Calculated properties

[DFT-PBEsol] In4Au3La [P4/mmm], (101) face: surface formation energy = 0.9 J m⁻²
[Meep, on r2SCAN] FeSc6Te2 [P-62m]: extinction ratio of the wire grid at 248 nm = 29.1 dB, 248 nm transmittance as a wire-grid polarizer = 44 %
[DFT (r2SCAN)] CsSb2F7 [C2/c], window: 120 400: frequency of the most intense Raman mode in the 120–400 cm⁻¹ range = 302 cm⁻¹, Raman scattering efficiency of the strongest peak in the 120–400 cm⁻¹ range = 13.1 10⁻⁹ per cm and steradian, total Raman scattering efficiency in the 120–400 cm⁻¹ range (excluding LO modes) = 52.8 10⁻⁹ per cm and steradian, area of the most intense Raman band in the 120–400 cm⁻¹ range as a percentage of the full-spectrum area = 4 %, maximum phonon frequency ω_max at the Gamma point (no NAC) = 561 cm⁻¹
[r2SCAN+U] V2SiO5 [Fddd]: max. atomic moment = 1.48 μB, μ_0M_s = 0.00 T, ferromagnetic stabilization energy relative to the lowest competing magnetic order = -101 meV per magnetic atom
[DFT (r2SCAN)] Pt3Te2 [R32]: spectral bandwidth of optical hyperbolicity = 0.00 eV, CIELAB chroma C*_ab = 7, color coordinate L* = 79, CIELAB a* = 0.00, b* color value (+ yellow, − blue) = 7, lowest principal plasma energy = 3.75 eV
[DFT (r2SCAN)] DyZnAsO [P4/nmm]: phonon thermal conductivity κ_ph in the direction where it is highest, from the Boltzmann equation with r2SCAN at 300 K = 7.31 W/mK
[an index that was given by hand] Rh6NaSb4 [P-6m2], gap: HSE06, wavelength: 193, period: 100, width: 30, height: 150 (remark: with an index that was given by hand): extinction ratio of the wire grid at 193 nm = 15.1 dB, 193 nm transmittance as a wire-grid polarizer = 28 %, film refractive index at 193 nm = 1.26, film k at 193 nm = 2.02
[hybrid DFT (HSE06)] GaGeO3 [P-31m]: calculated E_g^dir = 4.03 eV, calculated band gap with SOC = 3.93 eV
[an optimally tuned hybrid (PBE-based)] GaSiTe [R-3m]: tuned short-range exact-exchange admixture = 31.3 %, Wannier function spread (tuning orbital) = 2.13 Å²
[r2SCAN+rVV10] MoNbTa [Fmm2]: formation energy per atom = -0.1 eV/atom
[Meep, on r2SCAN] ThSmN2 [R-3m]: photomask dense-line image contrast = 99.7 %, two-pitch best-focus delta of the mask = 10.9 nm
[DFT (r2SCAN)] As2Te2Se [R-3m], temperature: 600, carriers: holes, doping: 19: hole POP scattering rate at 600 K (undoped crystal) = 86.4 per ps, deformation potential constant for holes = 2.8 eV, high-frequency dielectric constant ε_∞ used in the AMSET calculation = 32.9
[r2SCANh] SnTi3O8 [P2/m]: high-frequency dielectric constant ε_∞ = 5.58, minimum optical phonon frequency at q = 0 = -49 cm⁻¹, top of the phonon spectrum at Γ with the LO–TO correction applied = 827 cm⁻¹
[DFT (r2SCAN)] MgAg2SiTe4 [I-42m]: lattice thermal conductivity along the a axis at 300 K from the Boltzmann transport equation with r2SCAN = 1.33 W/mK, lattice contribution to the thermal conductivity along b at 300 K (Boltzmann transport, r2SCAN meta-GGA) = 1.33 W/mK, r2SCAN BTE lattice thermal conductivity along c at 300 K = 0.94 W/mK, phonon mean free path at 50% cumulative lattice thermal conductivity at 300 K (BTE, r2SCAN) = 31.2 nm, κ_L (avg., isotopically pure, 300 K, r2SCAN-BTE) = 1.22 W/mK, four-phonon contribution to the total scattering rate of heat-carrying phonons at 300 K (BTE, r2SCAN) = 25.1 %
[r2SCAN, for the best-conducting or the mean polarisation] SnGaLa [Cmcm] (remark: above a zero of ε1 at 2.23 eV that is too damped to count): lowest plasmon excitation energy (polarization-averaged or polarized along the best-conducting direction) = 12.51 eV
[DFT (r2SCAN)] Sc4S3 [I-43d], (310) face: surface formation energy = 1.0 J m⁻²
[strained cells' stresses (r2SCAN+rVV10)] SnS [Pnma]: longitudinal modulus used as AMSET input = 62 GPa
[DFT (r2SCAN)] OsNiLa2O6 [R-3], (10-14) face: surface formation energy = 1.2 J m⁻²
[an optimally tuned hybrid (PBE-based, with a spin-orbit correction)] GePo2O6 [P21/c]: calculated E_g^dir − E_g (optimally tuned hybrid) = 0.06 eV
[r2SCAN+rVV10] ZrMg2Sc3 [P4/mmm]: plasma frequency anisotropy ω_p,mid/ω_p,max along the principal axes = 1, fraction of incident solar radiation absorbed by a flat surface = 39 %, luminous transmittance in daylight (10 nm film) = 31 %, plasmonic quality factor −ε_1/ε_2 at 633 nm = 0.35, 633 nm reflectivity = 58 %, reflectance contrast between polarisations at 633 nm = 4 points
[DFT (r2SCAN)] olivine-type Al2BeO4, (211) face (remark: may be polar): surface formation energy = 2.3 J m⁻²
[DFT (r2SCAN)] Sc3BO6 [Cmc21]: calculated E_g^dir = 4.33 eV
[DFT (r2SCAN)] PtAs [P63/mmc]: density ρ = 12.61 g/cc, decomposition energy (negative if stable) = 192 meV per atom, cohesion energy = 4.53 eV/atom, density of states at the Fermi energy = 0.48 per eV per atom
[DFT (r2SCAN)] spinel In5CuS8: r2SCAN-calculated ε_inf = 7.43
[hybrid DFT (HSE06)] BiNaGeTe3 [P3m1]: calculated bandgap = 1.4 eV
[hybrid DFT (HSE06)] Sn3La4 [I-43d]: net magnetic moment μ = 0.0 μ_B/atom
[hybrid DFT (HSE06)] monoclinic HfO2 [P21/c]: κ_ph at 300 K along the most thermally conductive direction, from the BTE at the HSE06 level = 12.73 W/mK
[r2SCAN+rVV10] CdPo [F-43m]: formation energy per atom = -0.3 eV/atom
[DFT (r2SCAN)] InSe3 [P1]: average volume per atom = 31 Å³ per atom
[PBEsol with the coupling to phonons] Cd2Ho [P6/mmm]: Sommerfeld coefficient = 6.55 mJ/(mol K²)
[DFT-PBEsol] ZnCo2Si [P4/mmm]: net magnetic moment μ = 0.0 μ_B/atom
[hybrid DFT (HSE06)] garnet-type Y2Sr3Ge3O12: calculated bandgap = 5.0 eV